Simulation summary

CaFeNa<sub>3</sub>O<sub>4</sub> in P-1, no. 2 by r²SCAN+U → bulk modulus 60 GPa
O<sub>4</sub>Rb<sub>2</sub>Zn<sub>3</sub> in C2/c, no. 15 by DFT (r2SCAN) → bulk modulus 64 GPa
Cd4ZnO5 in I-4 by DFT (r2SCAN) → bulk modulus 115 GPa
COSc<sub>4</sub> in Imma, no. 74 by DFT (r2SCAN) → bulk modulus 102 GPa
InSbS2 in R-3m by r²SCAN+rVV10 → bulk modulus 67 GPa
Co<sub>2</sub>Pt in Pnma, no. 62 by DFT (r2SCAN) → bulk modulus 219 GPa
CrB-type ScSi by DFT-PBEsol → bulk modulus 109 GPa
Bi<sub>8</sub>Pt<sub>3</sub>Rh in P2/m, no. 10 by r²SCAN+rVV10 → bulk modulus 95 GPa
Ag2BeGeSe4 in I-4 by DFT (r2SCAN) → bulk modulus 59 GPa
MnPt7 in Fm-3m by DFT (r2SCAN) → bulk modulus 249 GPa
O<sub>4</sub>VZn<sub>2</sub> in Imma, no. 74 by r²SCAN+U → bulk modulus 182 GPa
Fe5Ir7 in I-4m2 by DFT (r2SCAN) → bulk modulus 260 GPa